DFT results

PBEsol+DMFT predicts that MgTiRuIr (No. 216) (biaxial ε<sub>∥</sub> = +2%, (111) plane) has a long-time d-shell moment in the paramagnet (maximum over sites) of 0.080 μ_B, a max. d-shell μ<sub>inst</sub> of 1.545 μ_B and a quasi-particle mass in units of the bare band mass of 1.101.
MACE-MPA-0 (machine-learned potential) gives In<sub>3</sub>AlO<sub>6</sub> (No. 187) a formation enthalpy of -2.01 eV atom⁻¹.
DFT-r2SCAN gives Y<sub>4</sub>AsBiSb<sub>2</sub> (No. 65) (biaxial ε<sub>∥</sub> = -3.6%, (001) plane) (remark: without LO-TO splitting) an ω<sub>max</sub>(Γ) of 217 cm-1.
r2SCAN+SOC gives ZnPt<sub>5</sub> (No. 12) a D(E) averaged from about 0.2 eV below to about 0.2 eV above E<sub>F</sub> of 0.944 states/eV per atom.
vdW-DF-C09 predicts that SrCd<sub>3</sub>O<sub>4</sub> (No. 221) (in the SrCa<sub>3</sub>O<sub>4</sub> lattice) has a D(E) averaged from about 0.2 eV below to about 0.2 eV above E<sub>F</sub> of 0.192 states/eV per atom.
r2SCAN+SOC gives M-yttrium orthotantalate (No. 15) (+3% strain along [100], no Poisson relaxation) a strain energy E<sub>s</sub> of 8.838 meV atom⁻¹ and a σ (uniaxial, tension positive) of 7.225 GPa.
DFT-PBEsol gives HfZr<sub>2</sub>SnO<sub>8</sub> (No. 111) a minimum optical phonon frequency ω<sub>min</sub> at the Γ point (imaginary modes negative) of 115.7 cm-1, a mean clamped-ion dielectric constant of 5.409, a zero-frequency electronic refractive index (directional average) of 2.326 and a birefringence (n<sub>e</sub> − n<sub>o</sub>) of -0.009.
MS1 predicts that InAlPSb (No. 26) has a hole eff. mass (directional harmonic avg.) of 0.266 m_e.